First-principles data

## Mg12As6BiP (R-3m)
SCAN results
remark: doubtful: it includes the strain energy of another functional's geometry
energy of formation: -0.5 eV/atom

## Zn2CdS3 (Cmc21)
SevenNet-l3i5 (machine-learned potential) results
energy of formation: -0.8 eV/atom

## Hf3Ru3BiAsP (P-6)
SCAN results
remark: doubtful: it includes the strain energy of another functional's geometry
energy of formation: -0.7 eV/atom

## alpha-quartz SiO2
PBE+D3 results
energy of formation: -2.7 eV/atom
experimental value: formation enthalpy -910.94 kJ/mol (alpha quartz)

## Sc2Ge2S5 (P-3m1)
rev-vdW-DF2 results
energy of formation: -1.3 eV/atom

## InGa (Pm-3m)
DFT (LDA) results
remark: doubtful: it includes the strain energy of another functional's geometry
energy of formation: 0.1 eV/atom

## epsilon-TaN (P-62m)
AM05 results
remark: doubtful: it includes the strain energy of another functional's geometry
energy of formation: -1.5 eV/atom
experimental value: TaN (phase not stated): formation enthalpy -252.3 kJ/mol (298 K)

## InGa3Al2P6 (P1)
DFT-r2SCAN results
energy of formation: -0.6 eV/atom

## PtCuTeS (I-4m2)
DFT-PBE results
remark: doubtful: it includes the strain energy of another functional's geometry
energy of formation: 0.0 eV/atom

## h-ZrRuP (P-62m)
DFT-PBE results
remark: doubtful: it includes the strain energy of another functional's geometry
energy of formation: -1.1 eV/atom

## CdHgSe2 (P3m1)
MACE-MPA-0 (machine-learned potential) results
energy of formation: -0.4 eV/atom

## YScSiO5 (C2)
DFT-r2SCAN results
energy of formation: -3.6 eV/atom